crystal	case	theory	remark	result
clean Ru(0001) surface	reaction HfCp(OMe)3 → C8H13HfO3* + H* (by C-H scission; HfCp(OMe)3 = (cyclopentadienyl)trimethoxohafnium) at a full inhibitor layer of (dimethylamino)trimethylsilane (bound by SiMe3(NMe2) → SiC5H14N* + ½ H2; 1.9 per nm²), less one molecule per cell,, surface cell area 1.57 nm²	optB88-vdW//r2SCAN+rVV10	not checked against measurements	reaction energy (from the separated reactants to the adsorbed products) -2.24 eV
stepped Si(001)-(2×1) with rebonded SB steps, H-terminated except at the reaction site	reaction Si2H5* + H* → SiH2* + SiH4(g) (elimination from an adsorbed fragment; the group's SiH3 leaves with the other site's H) at two neighbouring rebonded atoms at a step's foot (Si-Si2H5 and Si-H), 4.73 nm² supercell	rev-vdW-DF2//r2SCAN+rVV10	not checked against measurements	reaction energy (to the separated products) 1.17 eV; reaction energy (to the adsorbed products, before desorption) 0.93 eV; desorption energy of the gaseous product 0.24 eV
amorphous HfO2 with 6.7 OH per nm²	reaction Hf(NMe2)4 → HfC8H24N4(H)* (in which the surface's O-H bond parts, with what it took from the surface in brackets; Hf(NMe2)4 = tetrakis(dimethylamido)hafnium) at a full inhibitor layer of methanesulfonic acid (bound by MeSO3H + OH* → CH3SO3* + H2O; 4.2 per nm²), 1.19 nm² cell	HSE06-D3(BJ)//r2SCAN+rVV10	not checked against measurements; a product has no bond to the surface, and might desorb; one patch of a glass that a learned potential made; other bonds change too	reaction energy (from the separated reactants to the adsorbed products) -0.72 eV
clean Mo(110) surface	reaction MoO2Cl2 → MoO2Cl* + Cl* at a full inhibitor layer of hexamethyldisilazane (bound by SiMe3(NHSiMe3) → SiC3H10N* + SiC3H9*; 1.3 per nm²), surface cell area 1.54 nm²	optB88-vdW//r2SCAN+rVV10	not checked against measurements; the inhibitors move aside, over an unknown barrier	reaction energy (from the separated reactants to the adsorbed products) -3.67 eV
the reaction CH3C(C)CH* → CH3CCH* + C* on Al/Sc-terminated Al3Sc(111)	-	rev-vdW-DF2	not checked against measurements; an adsorbed atom has sunk below the surface	reaction energy (each species adsorbed separately) -0.05 eV
TiN(111) with θ(O) = 1 at the next N sites and θ(H) = 1/3 on top of the O	reaction O-H* + AlMe2(OiPr) → O-AlMe2* + iPrOH (AlMe2(OiPr) = isopropoxodimethylaluminium), surface cell area 0.93 nm²	rev-vdW-DF2//r2SCAN+rVV10	not checked against measurements	reaction energy (from the separated reactants to the adsorbed products) -2.31 eV; reaction energy (from the separated reactants to the separated products) -0.37 eV; reaction energy (from the separated reactants to the separated products, with the surface annealed) -0.72 eV; desorption energy of the gaseous product 1.95 eV
surface reaction H2O(ads) + F(ads) → HF(ads) + OH(ads) on Ir(111)	-	r2SCAN+rVV10//rev-vdW-DF2	not checked against measurements	reaction energy (each species adsorbed separately) 0.41 eV
reaction H2* + Cl* → HCl* + H* on Ru/Si-terminated CsCl-type RuSi(110)	-	r2SCAN+rVV10//rev-vdW-DF2	not checked against measurements	reaction energy (each species adsorbed separately) 0.67 eV